Mg<sub>2</sub>PtO<sub>4</sub> in Cmmm, No. 65; RS-DDH; calculated band gap 4.41 eV
C<sub>2</sub>H<sub>6</sub>Hg in P2<sub>1</sub>/c, No. 14, shear strain of +3.38% between the [001] and [010] directions; HSE06+D3; calculated band gap 5.23 eV